Computed values

We ran r²SCAN+rVV10 on rescaled rev-vdW-DF2 geometries on one Pt atom replacing one Si atom 3.2 Å under the Si-terminated (110) face of Mo3Si (remark: the same calculation in rev-vdW-DF2 missed its lab check on pure metals) and found that its substitution energy E_sub (Pt on the Si site, elemental solid reference states) is 0.85 eV.

We ran r²SCAN+rVV10 on rescaled rev-vdW-DF2 geometries on one hydrogen atom incorporated on the silicon sublattice in the outermost plane of the silicon-terminated (111) face of CoSi2 (H sits at the side of the vacancy, whose formation is included) (remark: the same calculation in rev-vdW-DF2 missed its lab check on pure metals; the thin clean slab is slightly more stable with its upper planes slid; metastable, as the impurity lies lower away from the site) and found that its substitution energy (H taken from gaseous ½ H2, Si returned to solid Si) is 1.46 eV and its E_segr from a like site at 6.1 Å depth to this site (negative if exothermic) is -0.87 eV.